First-principles data

transition-state theory on HSE06-D3(BJ)//r²SCAN+rVV10 predicts that the reaction O-H* + Pd(acac)2 → O-Pd(acac)* + Hacac (first ligand exchange) on SiO₂(101) (α-cristobalite, 4.9 single silanols/nm²) (computational cell spanning 1.63 nm^2) (remark: r2SCAN+rVV10 missed its lab check on barriers; the products lie above the transition state) has a log10 of the rate constant of crossing the barrier in s⁻¹ (from the adsorbed state, 100 °C) of -2.6, a log10 of the rate constant of crossing the barrier in s⁻¹ (from the adsorbed state, 200 °C) of 0.5, a log10 of the rate constant of crossing the barrier in s⁻¹ (from the adsorbed state, 300 °C) of 2.6 and a log10 of the rate constant of crossing the barrier in s⁻¹ (from the adsorbed state, 400 °C) of 4.1.